Calculated properties

a 2-atom Ta cluster on Si(100)-(2×1), with one H on each dimer atom (lowest form found, including any reaction with the surface) was studied in r2SCAN+rVV10 (remark: it reacts with the surface, and a lower structure may well be missing), where its minimum Ta-Ta interatomic distance in the cluster equals 2.45 angstrom, its shortest distance to a surface H atom equals 1.83 angstrom, its Q_Bader of the cluster equals 2.43 e, its cluster-projected net spin moment, Hirshfeld scheme equals 0.0 μB and its E_adh, frozen free-cluster reference (positive = bound) equals 8.01 eV.